Compound & Symmetry & System & Functional & Remark & Result \\
\hline
interstitial H$_2$ in amorphous In-Ga-O (In:Ga = 1:1) & - & E$_F$ at the conduction band minimum, H$_2$ gas reservoir, average for sites adjoining voids & HSE06 (relaxed in HSE06) & a learned potential made the glass; not checked against measurements & defect formation energy for undissociated H$_2$ at charge 0 0.30 eV \\
W monomer at an A step (square microfacet) on Ru(0001) & - & - & transition-state theory on RPBE with PBEsol's prefactor & the same calculation in r2SCAN+rVV10 missed its lab check on barriers; the adatom is metastable, as it's lower once it enters or rearranges the surface & adatom jump rate per path on the terrace at 25 °C 260 s⁻¹; adatom jump rate per path on the terrace at 100 °C 26000 s⁻¹; adatom jump rate per path on the terrace at 250 °C 5e+06 s⁻¹; adatom jump rate per path on the terrace at 400 °C 9.2e+07 s⁻¹ \\
Sc-doped wurtzite AlN with Sc on 41.7% of cation sites, confined to alternate (0001) planes & - & unstressed, Al$_{28}$Sc$_{20}$N$_{48}$ simulation cell, collective (uniform) polarization switching through a layered hexagonal intermediate structure & HSE06 on r²SCAN+rVV10 geometries & - & calculated band-gap energy (at the transition state) 3.4 eV \\
production of GeH$_3$⁻ plus TaCl$_4$ by dissociative attachment of a free electron to vapor-phase Ta(GeH$_3$)Cl$_4$ & - & - & r²SCAN-D4//ωB97X-D3(BJ) & not checked against measurements & thermochemical threshold E$_{th}$(0 K) 0.22 eV \\
amorphous indium gallium zinc oxide with an atomic ratio of In:Ga:Zn = 3:1:1 & - & O atom (bonded to 2 In and 1 Ga; 2.53 Å from the defect) at interstitial H (charge -1; as a hydroxyl; nearest metals Ga at 2.5 Å, In at 2.7 Å, In at 3.0 Å, In at 3.0 Å and In at 3.3 Å) & LAK on r²SCAN geometries & such values missed their lab check; a learned potential made the glass; it may ionize in a larger cell; metals trap two of the electrons, and in HSE06 such forms are almost never as stable as charge +1; includes a lasting rearrangement of the glass; the sign means little, as η is near 1 & C_Q(¹⁷O) -3.38 MHz \\
Al$_2$Cu & I4/mcm & N-O interstitial pair, θ-phase structure, supercell of 96 sites, pair separation 4.42 Å, no shared host neighbors, N with 4 Al neighbors, O with 4 Al neighbors & RPBE on rescaled r²SCAN geometries & not checked against measurements & E$_{bind}$ (> 0 attractive, < 0 repulsive) -0.047 eV \\
S at the Σ9 symmetric tilt GB in bcc Mo with boundary plane (221) and tilt axis [1$\bar{1}$0] & - & substituted for Mo, areal solute concentration 1.12 atoms/nm² & LAK + Landauer transport & the same calculation in r2SCAN missed its lab check on pure metals' clean boundaries; may not be converged & segregation-induced change in GB specific resistance 0.010 fΩ m²; specific resistance (resistance × area) 0.954 fΩ m²; mean probability of electron backscattering at the interface 52.3 %; ballistic Landauer conductance per unit area 0.5487 ×10¹⁵ S/m² \\
reaction GeH$_2$Br(g) + e⁻ → GeHBr⁺(g) + H⁻(g) + e⁻ & - & - & CCSD(T)//ωB97X-D3(BJ) & not checked against measurements & thermochemical threshold E$_{th}$(0 K) 10.45 eV \\
Hf(OMe)4 adsorbed on bare Cu(111) & - & coverage 1.14 per nm², intact & vdW-DF2 & - & shortest adsorbate–surface Hf–Cu distance 3.04 Å \\
gas-phase dissociative ionization e⁻ + W(OMe) → W⁺ + OCH3 + 2 e⁻ & - & - & r²SCAN-D4//ωB97X-D3(BJ) & not checked against measurements; a ground state's spin is unsure & thermochemical threshold E$_{th}$(0 K) 11.41 eV \\
gas-phase reaction AsH2(OH) → AsH + H2O & - & - & ωB97M-V//PBE0-D3(BJ) & not checked against measurements & molar enthalpy of reaction, Δ_rH_m, at 298 K 117.8 kJ/mol; Gibbs free energy change of the reaction at 298 K and 1 bar 78 kJ/mol; Gibbs free energy change of the reaction at 500 K and 1 bar 51 kJ/mol; Gibbs free energy change of the reaction at 700 K and 1 bar 24 kJ/mol \\
α-Ge & - & point defect N$_\text{Ge}$, at the measured lattice, charge +1, atom: Ge with 1 N at 2.12 Å and 3 Ge at 2.51 Å, 2.1 Å from the defect & r²SCAN ΔSCF & such values missed their lab check; one k-point can split like atoms by about 0.3 eV & initial-state component of the germanium 2p XPS chemical shift, referenced to the defect-free host 0.77 eV \\